1. FePd7 (Fm-3m), +0.75% biaxial strain parallel to (110): DFT-LDA net magnetic moment μ 0.6 μB per atom
2. CaLa2IrO6 (R-3): DFT (PBEsol) net magnetic moment μ 0.1 μB per atom
3. ScFeC2 (Amm2): PBEsol+SOC net magnetic moment μ 0.2 μB per atom
4. Fe3Co3Pt2Ni2 (Pm): WC net magnetic moment μ 1.6 μB per atom
5. CoFe2Ni9 (P4/mmm), constrained to the CoPd2Ni9 lattice: r2SCAN meta-GGA net magnetic moment μ 1.2 μB per atom
6. TiCoCu (I4mm): LDA (VWN) net magnetic moment μ 0.0 μB per atom
7. Ru4Rh3Co (Pm): r2SCAN meta-GGA net magnetic moment μ 0.3 μB per atom
8. RuCo2Ir2ZnGa2 (P4mm): optB88-vdW net magnetic moment μ 0.5 μB per atom
9. Sc3Co2Ga (P4/mmm), ferromagnetically ordered: r2SCAN meta-GGA net magnetic moment μ 0.2 μB per atom
10. MgVO3 (Cmcm): mTASK net magnetic moment μ 0.2 μB per atom
11. Mg4Co (Ibam): WC net magnetic moment μ 0.2 μB per atom
12. B2 TiAu (Pm-3m), at 7.5 GPa: AM05 (remark: doubtful) net magnetic moment μ 0.0 μB per atom
13. Sc6IrCo5 (Cmmm), +3% uniaxial strain along [001]: HSE12s net magnetic moment μ 0.2 μB per atom
14. NaErTe2 (R-3m): HSE06 hybrid DFT net magnetic moment μ 0.7 μB per atom
15. Na2IrF6 (P-31m), P = 2.5 GPa: SOGGA net magnetic moment μ 0.1 μB per atom
16. GdIrC2 (Pnma): PBE+U net magnetic moment μ 1.8 μB per atom
17. KCr2F7 (Cmmm), on the lattice of KTi2F7: r²SCAN+rVV10 net magnetic moment μ 0.6 μB per atom
18. Be12V (I4/mmm): WC net magnetic moment μ 0.0 μB per atom
19. infinite-layer LaNiO2, +1.6% uniaxial strain parallel to [001]: r2SCAN meta-GGA net magnetic moment μ 0.2 μB per atom
20. Cr5Ir (P4/mmm), -1% biaxial strain parallel to (100): r2SCAN meta-GGA (remark: doubtful) net magnetic moment μ 0.5 μB per atom
21. CaCoAgSi2 (I-4m2), constrained to the CaCoCuSi2 lattice: DFT-LDA net magnetic moment μ 0.0 μB per atom
22. TmCuGe (P63mc), +2.4% uniaxial strain parallel to [11-20]: GAM net magnetic moment μ 0.4 μB per atom
23. GdGa2Sb (P4/mmm): r2SCAN meta-GGA net magnetic moment μ 1.8 μB per atom
24. LiCoCl3 (Cmc21), ferromagnetically ordered: r²SCAN+D3(BJ) net magnetic moment μ 0.6 μB per atom